First-principles data

amorphous InGaZnO4 with 6.9 OH per nm², band of the O-H stretch of weakly hydrogen-bonded OH bonded to Ga and In (one mode per cell) at the reacting site after the step O-H* + O-SiMe2(NMe2)* → (O)2SiMe2* + HNMe2 (earlier: SiMe2(NMe2)2 binds at O-H and loses NMe2 as HNMe2), 1.2 nm² cell | rev-vdW-DF2 (remark: such values missed their lab check in r2SCAN+rVV10; one small patch, and a learned potential made the glass; the product may have lower forms) | harmonic wavenumber 3560 cm-1
single phosphorus atom on the (111) face of silver | RPBE (remark: the same calculation in r2SCAN+rVV10 missed its lab check on barriers) | hopping diffusion barrier in the easiest direction 0.110 eV
the reaction SiHCH3* → SiCH3* + H* on Mo/Si-terminated tetragonal MoSi2(110) | r²SCAN+rVV10//rev-vdW-DF2 (remark: not checked against measurements) | reaction energy (each species adsorbed separately) 0.18 eV
amorphous 2:1:2 indium-gallium-zinc oxide, O atom (bonded to 2 In and 1 Ga at 1.86 to 2.17 Å), pristine structure from quench run 5 | DFT-r2SCAN (remark: such values missed their lab check; a learned potential made the glass) | quadrupole coupling C_Q of ¹⁷O 5.27 MHz | field-gradient asymmetry η 0.56
Rh [Fm-3m], Al solute atom at the (111) surface, with respect to substitutional Al on a mid-terrace top-layer Rh site, unreconstructed stepped (332) surface with 12.3 Å wide terraces separated by close-packed, {111}-microfaceted B steps, one Al every 8.0 Å along the step direction | r²SCAN+rVV10 on rescaled PBEsol geometries (remark: not checked against measurements; run without spin, though the metal is nearly magnetic) | site energy (in place of a step-edge Rh atom) -0.19 eV | site energy (in place of a top-layer Rh atom at the step's foot) 0.18 eV | site energy (attached to the step as an adatom, with the extra Rh atom at the bulk's energy) 0.32 eV | site energy (as an adatom on the terrace, with the extra Rh atom at the bulk's energy) 1.20 eV
non-crystalline La2O3 layer over a non-crystalline HfO2 underlayer, O atom (bonded to 5 La at 2.37 to 2.90 Å; 6.0 Å from the defect's centre; 5.0 Å into the amorphous La2O3 from the other interface) at an O vacancy (charge 0; 3.5 Å into the amorphous La2O3 from the interface) in a stack | r²SCAN ΔSCF on HSE06 geometries (remark: atoms' shifts narrowly missed their lab check; one small model of the interface; includes a wider rearrangement of the stack; atoms move off their sites; the atoms were relaxed in a higher electronic state) | core-level O 1s binding-energy shift (relative to the same atom without the defect) 0.06 eV
reaction Al(CH3)* → Al* + CH3* on Al/Rh-terminated RhAl(110) precovered with 4.0 Cl per nm², slab area 1.01 × 10⁻¹⁴ cm² per cell | harmonic transition-state theory on RPBE//rev-vdW-DF2 (remark: the barrier may be too high, as the path starts above the reactants' lowest state) | log10 of the forward rate constant in s⁻¹ (200 °C) -11.2 | log10 of the forward rate constant in s⁻¹ (300 °C) -7.1 | log10 of the forward rate constant in s⁻¹ (400 °C) -4.3
a-In-Ga-O (cation ratio In:Ga = 2:1), O atom (bonded to 4 In at 2.10 to 2.48 Å), pristine structure from quench run 5 | DFT-r2SCAN (remark: such values missed their lab check; a learned potential made the glass) | quadrupole coupling C_Q of ¹⁷O 2.54 MHz | field-gradient asymmetry η 0.44